formula; symmetry; theory; result
Ca₃ZnMnO₆; R-3c; r2SCAN+U; "electron density-of-states effective mass 9.7 m₀; effective density of states at the conduction band edge at room temperature 7.6e+20 cm^-3; splitting between the lowest CB and the next like-spin CB 0.00 eV; hole mass 3.9 m₀; density-of-states mass md* for holes 11 m₀; effective density of states at the valence band edge at room temperature 9.1e+20 cm^-3"
K₂OsO₂Cl₄; I4/mmm; r2SCAN; "electron density-of-states effective mass 16 m₀; effective density of states at the conduction band edge at room temperature 1.6e+21 cm^-3; splitting between the lowest and second-lowest conduction bands 0.00 eV; hole mass 2.3 m₀; density-of-states mass md* for holes 6.0 m₀; effective density of states at the valence band edge at room temperature 3.7e+20 cm^-3"